CaZn₅O₆ in No. 157
functional: rigid-ion Morse (force field)
elastic constant C44: 36.80 GPa
Poisson's ratio (Hill): 0.391
aggregate compressional wave velocity V_P: 5.833 km s⁻¹
transverse elastic wave velocity in the polycrystal: 2.464 km s⁻¹
θ_D from the mean sound velocity: 357.2 K

Ag₈In in No. 139
functional: PET-OMat-S (machine-learned potential)
elastic constant C44: 31.76 GPa
Poisson's ratio (Hill): 0.385
aggregate compressional wave velocity V_P: 3.405 km s⁻¹
transverse elastic wave velocity in the polycrystal: 1.471 km s⁻¹
θ_D from the mean sound velocity: 187.7 K

ZrNbAl₄ in No. 191
functional: SevenNet-0 (machine-learned potential)
remark: doubtful: the cell is unstable against strain in DFT
elastic constant C44: 35.79 GPa
Poisson's ratio (Hill): 0.364
aggregate compressional wave velocity V_P: 5.861 km s⁻¹
transverse elastic wave velocity in the polycrystal: 2.708 km s⁻¹
θ_D from the mean sound velocity: 350.6 K

CaSc₂O₄ (calcium scandate) in No. 227
functional: GGA-PBEsol
elastic constant C44: 74.93 GPa
Poisson's ratio (Hill): 0.342
aggregate compressional wave velocity V_P: 7.761 km s⁻¹
transverse elastic wave velocity in the polycrystal: 3.803 km s⁻¹
θ_D from the mean sound velocity: 539.3 K

Ti₂VAlC₂ in No. 156
functional: MACE-MPA-0 (machine-learned potential)
elastic constant C44: 117.1 GPa
Poisson's ratio (Hill): 0.228
aggregate compressional wave velocity V_P: 8.589 km s⁻¹
transverse elastic wave velocity in the polycrystal: 5.098 km s⁻¹
θ_D from the mean sound velocity: 732.1 K

HgSnSe in No. 156
functional: DFT-LDA
elastic constant C44: 23.21 GPa
Poisson's ratio (Hill): 0.317
aggregate compressional wave velocity V_P: 2.663 km s⁻¹
transverse elastic wave velocity in the polycrystal: 1.378 km s⁻¹
θ_D from the mean sound velocity: 156.8 K

Au8SF6 in R-3
functional: GGA-PBEsol
elastic constant C44: 19.29 GPa
Poisson's ratio (Hill): 0.428
aggregate compressional wave velocity V_P: 2.984 km s⁻¹
transverse elastic wave velocity in the polycrystal: 1.060 km s⁻¹
θ_D from the mean sound velocity: 142.8 K

TlNbO₃ (thallium niobate) in No. 160
functional: HSE12
elastic constant C44: 8.83 GPa

TiNiAl in No. 194
functional: MACE-MPA-0 (machine-learned potential)
elastic constant C44: 40.35 GPa
Poisson's ratio (Hill): 0.321
aggregate compressional wave velocity V_P: 6.171 km s⁻¹
transverse elastic wave velocity in the polycrystal: 3.167 km s⁻¹
θ_D from the mean sound velocity: 439.6 K

ZrNi₆P₄ in No. 187
functional: SevenNet-l3i5 (machine-learned potential)
elastic constant C44: 44.90 GPa
Poisson's ratio (Hill): 0.386
aggregate compressional wave velocity V_P: 6.199 km s⁻¹
transverse elastic wave velocity in the polycrystal: 2.673 km s⁻¹
θ_D from the mean sound velocity: 392.2 K

Y3Au2CuAl3 in P-62m
functional: MACE-MPA-0 (machine-learned potential)
elastic constant C44: 56.17 GPa
Poisson's ratio (Hill): 0.305
aggregate compressional wave velocity V_P: 4.273 km s⁻¹
transverse elastic wave velocity in the polycrystal: 2.264 km s⁻¹
θ_D from the mean sound velocity: 274.4 K

Ba₃ZrAl₂O₉ in No. 164
functional: MACE-MPA-0 (machine-learned potential)
elastic constant C44: 59.93 GPa
highest Γ-point phonon frequency of the simulation cell: 661.9 1/cm
Poisson's ratio (Hill): 0.290
aggregate compressional wave velocity V_P: 6.104 km s⁻¹
transverse elastic wave velocity in the polycrystal: 3.320 km s⁻¹
θ_D from the mean sound velocity: 465.9 K

Ba₃FeBi₂O₉ in No. 164
functional: PET-OMat-S (machine-learned potential)
elastic constant C44: 66.47 GPa
Poisson's ratio (Hill): 0.260
aggregate compressional wave velocity V_P: 5.233 km s⁻¹
transverse elastic wave velocity in the polycrystal: 2.979 km s⁻¹
θ_D from the mean sound velocity: 395.0 K

Sc₂NiIn in No. 123
functional: MACE-MPA-0 (machine-learned potential)
elastic constant C44: 49.41 GPa
Poisson's ratio (Hill): 0.286
aggregate compressional wave velocity V_P: 4.830 km s⁻¹
transverse elastic wave velocity in the polycrystal: 2.643 km s⁻¹
θ_D from the mean sound velocity: 327.7 K

InGa₄Sb₅ in No. 82
functional: PET-OMAD-S (machine-learned potential)
elastic constant C44: 32.50 GPa
Poisson's ratio (Hill): 0.278
empirical-model Hv: 3.672 GPa
aggregate compressional wave velocity V_P: 3.751 km s⁻¹
transverse elastic wave velocity in the polycrystal: 2.081 km s⁻¹
θ_D from the mean sound velocity: 223.0 K

PdAgN₂ in No. 166
functional: HSE
elastic constant C44: 25.55 GPa